Computed values

Crystal; Symmetry; System; Functional; Remark; Result
monoclinic Ta5Pt (100); C2/m, No. 12; thickness t = 14.4 Å; SG4; -; mean density of states in a window of roughly ±0.2 eV centred on EF 1.004 states/eV per atom
Rh3NiAl6; P3m1; -; vdW-DF2; -; mean density of states in a window of roughly ±0.2 eV centred on EF 0.499 states/eV per atom
Ti2ZnAl3; Cmmm; (100) surface, 3.8 Å film; r²SCAN; -; mean density of states in a window of roughly ±0.2 eV centred on EF 1.095 states/eV per atom
Ru2Si; -; (010) film, thickness ≈ 8 Å; r²SCAN; -; mean density of states in a window of roughly ±0.2 eV centred on EF 0.682 states/eV per atom
tetragonal Ni3Si (trinickel silicide); I4/mmm, No. 139; (100) surface plane, thickness t = 7.0 Å; HSE; -; mean density of states in a window of roughly ±0.2 eV centred on EF 0.528 states/eV per atom
NbPdZn2; -; (110) film, around 8 Å in thickness, indices relative to the ordered structure's axes, outermost Nb exchanged for Ta; GGA-PBEsol; -; mean density of states in a window of roughly ±0.2 eV centred on EF 0.704 states/eV per atom
tetragonal YPt3As (100); I4mm, No. 107; thickness t = 10.0 Å; MS-B86bl; -; mean density of states in a window of roughly ±0.2 eV centred on EF 0.589 states/eV per atom
rhombohedral Ag3Cu2Al2 (11-20); R3m, No. 160; thickness t = 7.0 Å; r2SCAN+SOC; -; mean density of states in a window of roughly ±0.2 eV centred on EF 0.269 states/eV per atom
tetragonal Sr2NiO3Cl (100); P4/nmm, No. 129; thickness t = 9.5 Å; GGA-PBEsol; -; "mean density of states in a window of roughly ±0.2 eV centred on EF 0.267 states/eV per atom; spin polarization near EF 21.54 %; largest single-site spin moment (m_max) 0.769 μB"
tetragonal In5N2P2Sb (100); I-4m2, No. 119; thickness t = 7.8 Å; HISS; -; mean density of states in a window of roughly ±0.2 eV centred on EF 0.093 states/eV per atom
orthorhombic WMo2Ge6 (010); Immm, No. 71; thickness t = 12.3 Å; r2SCAN+SOC; -; mean density of states in a window of roughly ±0.2 eV centred on EF 0.539 states/eV per atom
tetragonal Pt5Ag4 (100); I4/mmm, No. 139; thickness t = 8.5 Å; HISS; -; mean density of states in a window of roughly ±0.2 eV centred on EF 0.421 states/eV per atom
tetragonal TbAg2Si2; I4/mmm, No. 139; -; GGA-PBEsol; -; "mean density of states in a window of roughly ±0.2 eV centred on EF 1.821 states/eV per atom; spin polarization near EF -87.80 %; largest single-site spin moment (m_max) 5.846 μB"
PdAgZn2; Fm-3m; (110) surface, 8.7 Å film; r2SCAN+D3(BJ); doubtful; mean density of states in a window of roughly ±0.2 eV centred on EF 0.331 states/eV per atom
La3ZnAl3Si2; P-62m; -; LDA; -; mean density of states in a window of roughly ±0.2 eV centred on EF 0.381 states/eV per atom
hexagonal CrMo2CN2 (11-20); P-6m2, No. 187; thickness t = 7.0 Å; HSE; -; mean density of states in a window of roughly ±0.2 eV centred on EF 0.257 states/eV per atom
Ru5Co2; R-3m; -; r²SCAN; -; "mean density of states in a window of roughly ±0.2 eV centred on EF 0.999 states/eV per atom; spin polarization near EF -16.64 %; largest single-site spin moment (m_max) 1.939 μB"
tetragonal VPd5Cu4; P4/mmm, No. 123; -; LDA; -; "mean density of states in a window of roughly ±0.2 eV centred on EF 0.554 states/eV per atom; spin polarization near EF 22.50 %; largest single-site spin moment (m_max) 1.210 μB"
monoclinic Pt7Sn3 (110); C2/m, No. 12; thickness t = 7.6 Å; GGA-PBEsol; -; mean density of states in a window of roughly ±0.2 eV centred on EF 0.488 states/eV per atom
tetragonal Hf5AlPb2 (101); I4/mcm, No. 140; thickness t = 12.3 Å; HSE; -; mean density of states in a window of roughly ±0.2 eV centred on EF 0.635 states/eV per atom
orthorhombic Ru3Ir (100); Imm2, No. 44; thickness t = 8.1 Å; GGA-PBEsol; -; mean density of states in a window of roughly ±0.2 eV centred on EF 1.487 states/eV per atom
IrIn2; I4/mcm; -; GAM; -; mean density of states in a window of roughly ±0.2 eV centred on EF 0.457 states/eV per atom
ZrMo2B4; Immm; (100) surface, 7.8 Å film; HSE; -; mean density of states in a window of roughly ±0.2 eV centred on EF 0.344 states/eV per atom
orthorhombic CoSn4 (010); Ccce, No. 68; thickness t = 17.2 Å; r²SCAN; doubtful: this method may have relaxed the cell to another structure than the given one; mean density of states in a window of roughly ±0.2 eV centred on EF 0.519 states/eV per atom